Calculated properties

DFT-r2SCAN gives a (1 0 0)-oriented surface of Fe<sub>13</sub>Co<sub>3</sub> (Pm-3m) a surface energy per unit area of 2.6 J m⁻².
r2SCAN+rVV10 gives a (1 0 -3)-oriented surface of Sr<sub>6</sub>Nb<sub>2</sub>O<sub>11</sub> (P1) a surface energy per unit area of 1.2 J m⁻².
DFT-r2SCAN gives a (1 1 1)-oriented surface of Cu<sub>2</sub>InBSe<sub>4</sub> (I-42m) (remark: may be polar) a surface energy per unit area of 0.4 J m⁻².
DFT-r2SCAN gives a (2 1 1)-oriented surface of Cd<sub>11</sub>In (I4<sub>1</sub>/amd) (remark: perhaps lowered by a distortion) a surface energy per unit area of 0.5 J m⁻².
DFT-r2SCAN gives the (010) surface of Hf4O (Cmce) a surface energy per unit area of 1.9 J m⁻².
DFT-r2SCAN predicts that a (10-10)-oriented surface of Sc<sub>3</sub>PtCu<sub>2</sub> (P-3m1) has a surface energy per unit area of 1.5 J m⁻².
DFT-r2SCAN gives a (0 1 0)-oriented surface of La<sub>2</sub>InO (Cmcm) a surface energy per unit area of 0.7 J m⁻².
DFT-r2SCAN predicts that a (1 0 0)-oriented surface of K<sub>2</sub>Zn<sub>6</sub>O<sub>7</sub> (Pnnm) has a surface energy per unit area of 0.8 J m⁻².
DFT-r2SCAN predicts that a (1 3 0)-oriented surface of Ca<sub>2</sub>HfO<sub>4</sub> (Pbam) has a surface energy per unit area of 1.3 J m⁻².
r2SCAN+rVV10 predicts that a (1 0 0)-oriented surface of V<sub>3</sub>Mn<sub>4</sub>Al (Pmmm) has a surface energy per unit area of 2.3 J m⁻².
DFT-PBEsol gives a (1 1 1)-oriented surface of half-Heusler MgPdSb (F-43m) a surface energy per unit area of 0.9 J m⁻².
r2SCAN+rVV10 gives a (11-20)-oriented surface of Hf<sub>2</sub>Te<sub>3</sub> (R-3) a surface energy per unit area of 0.8 J m⁻².
r2SCAN+rVV10 gives a (0 0 1)-oriented surface of In<sub>4</sub>PbBi<sub>3</sub> (I4/mcm) a surface energy per unit area of 0.5 J m⁻².
DFT-r2SCAN gives the (110) surface of PtZn3 (I4/mmm) a surface energy per unit area of 1.4 J m⁻².
DFT-r2SCAN gives a (1 0 1)-oriented surface of Hg<sub>2</sub>CdS<sub>3</sub> (Cc) a surface energy per unit area of 0.3 J m⁻².
DFT-r2SCAN predicts that a (2-1-12)-oriented surface of Y<sub>4</sub>ZrSi<sub>3</sub> (P-31m) has a surface energy per unit area of 1.3 J m⁻².